cubic rocksalt (B1) GaN with zinc and titanium substituting 4.17% and 4.17% of the cations, respectively, fully relaxed Ga44Zn2Ti2N48 supercell, one special quasi-random structure by r2SCAN+rVV10 (remark: not checked against measurements) -> lattice parameter a 4.218 Å
isolated Zn⁰–Mo⁰ atom pair, ΔE = E_pair − ΣE_atom, lowest electronic state identified by scalar-relativistic Hartree-Fock (remark: not checked against measurements) -> potential energy of interaction with the atoms 1.3 Å apart 41.56 eV, potential energy of interaction with the atoms 1.4 Å apart 29.13 eV, potential energy of interaction with the atoms 1.5 Å apart 20.19 eV, potential energy of interaction with the atoms 1.6 Å apart 14.16 eV, potential energy of interaction with the atoms 1.8 Å apart 7.108 eV, potential energy of interaction with the atoms 2 Å apart 3.580 eV